First-principles data

We ran r2SCAN+D3(BJ) on monoclinic S (C2/c, no. 15) (-1.5% (100) biaxial strain) and found that its electron effective mass is 0.76 m0.
We ran r²SCAN on Si3GeC2 (Cmc21) (+1% uniaxial strain along [100], other dimensions held) and found that its electron effective mass is 0.31 m0.
When trigonal Fe9Al2Ga (P-3m1, no. 164) is calculated with GGA-PBEsol, the density of states N(E) averaged over approximately EF ± 0.4 eV is 0.714 states/eV per atom, the near-EF spin polarization is -18.54 % and the maximum site-projected spin moment is 2.330 Bohr magnetons.
We ran rev-vdW-DF2 on hexagonal Ga4TeSe3 (P63mc, no. 186) (+1.5% [1-100] uniaxial strain) and found that its mean atomic volume is 27 Å³/atom.
When trigonal CsAgRuCl6 (P312, no. 149) is calculated with MACE-MPA-0 (machine-learned potential), the compression modulus is 12 GPa.
We ran MACE-MPA-0 (machine-learned potential) on tetragonal FeCo3Al2 (P4/mmm, no. 123) and found that its formation energy from the elements is -0.4 eV atom⁻¹.
We ran SCAN on orthorhombic Au2SiSe3 (Cmc21, no. 36) and found that its theoretical electronic band gap is 1.2 eV.
We ran CHGNet 0.3.0 (machine-learned potential) on hexagonal ZnTe (P63mc, no. 186) (-3% (11-20) biaxial strain) and found that its energy difference ΔE with respect to the unstrained lattice is 5.800 meV per atom and its mean in-plane stress (negative in compression) is -0.894 GPa.
When Hf6CuTeSe (P-6) is calculated with DFT-LDA (remark: doubtful: it includes the strain energy of another functional's geometry), the formation energy from the elements is -0.5 eV atom⁻¹.
We ran GGA-PBEsol on trigonal TaMoW2Co8 (P3m1, no. 156) and found that its formation energy from the elements is -0.1 eV atom⁻¹.
When KGaSiS4 (I-4) is calculated with r²SCAN, the Debye temperature (elastic) is 288.2 K.
We ran GGA-PBEsol on orthorhombic CdSnAs2 (Ama2, no. 40) and found that its density of states N(E) averaged over approximately EF ± 0.4 eV is 0.136 states/eV per atom.